Compound & Space group & System & Functional & Mean of the two principal surface stresses (tension positive) [N/m] \\
\hline
BaAs$_{2}$O$_{6}$ (110) & C2/c & top layer O, then Ba & r2SCAN & 0.4 \\
Sc4SeS2 & R-3m & (10-17) surface, ending in Sc over S & r2SCAN & 1.5 \\
CaZn$_{2}$Ge$_{2}$ (101) & I4/mmm & top layer half a layer of Ca, then Zn & r2SCAN & 0.9 \\
Zr(SeO$_{3}$)$_{2}$ (001) & P2$_{1}$/c & top layer Se (out of SeO), then O, O (out of SeO), O, Zr, O, SeO, O, O, SeO and O & r2SCAN & 0.0 \\
CoNi$_{5}$ (103) & P4/mmm & top layer CoNi$_{5}$, then CoNi$_{5}$ & r2SCAN & 2.1 \\
MgCd & Pmma & (100) surface, ending in MgCd over MgCd & r2SCAN & 2.0 \\
LaGe (010) & Cmcm & top layer La, then 2 Ge & r2SCAN & 0.1 \\
Zr$_{2}$Pd$_{2}$GaBi (001) & I$\bar{4}$2d & top layer half a layer of Pd, then Zr & r2SCAN & 2.0 \\
Ge (111) & - & top layer Ge, then Ge & r2SCAN & -0.5 \\
Ru2AlSn & Fm-3m & (100) surface, ending in half a plane of Ru over AlSn & r2SCAN & 1.5 \\
Hf$_{2}$Ni$_{3}$Si$_{4}$ (001) & Cmce & top layer half a layer of Ni, then Si & r2SCAN & 1.4 \\
GeAsTe$_{3}$ (10$\bar{1}$) & P2$_{1}$/m & top layer Te, then Te and Ge & r²SCAN+rVV10 & 0.2 \\
BaBiO$_{3}$ (110) & Pm$\bar{3}$m & top layer half a layer of O, then BaBiO & r2SCAN & 1.4 \\
NbPdSi (210) & Pnma & top layer Si, then Nb & r2SCAN & 2.8 \\
CdSnSb$_{2}$ (001) & I$\bar{4}$2d & top layer half a layer of Sb, then CdSn & r²SCAN+rVV10 & 0.7 \\
antiperovskite Sc$_{3}$SnC (110) & - & top layer half a layer of Sc, then ScSnC & r2SCAN & 1.2 \\